Formula & System & Theory & Remark & Result \\
\hline
bare Si0.5Ge0.5(100), with buckled dimers (p(2×2)) & etch step (*Ge)(*Si)(*SiI)GeI → (*Ge)(*Si)GeI2 + *Si (I moving from its neighbour; once the site has reacted with 1 I2), 1.22 nm² cell & r2SCAN+rVV10 & one random arrangement of the alloy; other bonds change too; the saddle covers only a later part of the step & Δμ_⊥ per cell (initial surface → TS, outward positive) 0.02 e Å; TS Hirshfeld charge (reacting Ge atom) 0.05 e; TS Hirshfeld charge (reacting Si atom) 0.08 e; TS Hirshfeld charge (reacting I atom) -0.02 e \\
(101)-oriented alpha-cristobalite SiO2 with a silanol number of 4.9 OH/nm2 (all single silanols) & reaction Sn-O-H* + SiMe3(NMe2) → Sn-O-SiMe3* + HNMe2 (next cycle's ligand exchange; following O-H* + SnCl4 → O-SnCl3* + HCl and then O-SnCl3* + H2O → O-SnCl2(OH)* + HCl and then O-SnCl2(OH)* + H2O → O-SnCl(OH)2* + HCl and then O-SnCl(OH)2* + H2O → O-Sn(OH)3* + HCl; the grafted Sn is bonded to one O and one OH of the surface), cell area 1.63 nm² & r2SCAN+rVV10 & the reference surface relaxed to a lower form; the saddle covers only a later part of the step; the starting fragment isn't quite the equation's & Δμ_⊥ per cell (TS minus unreacted surface, positive toward vacuum) 0.17 e Å \\
Ge(111):H (1 H per top Ge) & etch step (*Ge)GeF3 + H2O(g) → *GeH + GeF3(OH)(g) (H2O breaking the last Ge-Ge back bond), cell area 1.25 nm² & r2SCAN+rVV10 & - & Δμ_⊥ per cell (initial surface → TS, outward positive) 0.37 e Å; TS Hirshfeld charge (reacting O atom) -0.20 e; TS Hirshfeld charge (reacting H atom) 0.04 e; outward dipole difference per cell, μ_final − μ_initial, between the surfaces after and before the step, with any gaseous product desorbed 0.60 e Å \\
H-terminated Si(100)-(2×1) (one H per dimer atom) & etch step Br2(g) → Br (on a further Si) + Br (on a further Si), with the surface's Si-Si parted, and Si-H formed (the first reaction of Br2 near the Si-Si back bond of (*Si)SiBr3; once the site has reacted with 2 HBr), cell area 1.18 nm² & r2SCAN+rVV10 & - & Δμ_⊥ per cell (initial surface → TS, outward positive) -0.65 e Å; change in the slab's outward dipole per simulation cell from the unreacted surface to the products before desorption -0.19 e Å \\
unterminated a-Al2O3 slab & etch step *AlBr2 + HBr(g) → *AlBr2-Br + H (on 1 Br) (HBr splitting its H-Br bond; once the site has reacted with 2 HBr), site Al initially bonded to O (1.70 Å), O (1.78 Å), O (1.83 Å) and Br (2.29 Å), 1.11 nm² cell & r2SCAN+rVV10 & one patch of a glass that a learned potential made; the product is barely a minimum; the reference surface relaxed to a lower form; the site starts with other ligands than the equation's & change in the slab's outward dipole per simulation cell from the unreacted surface to the products before desorption -0.19 e Å \\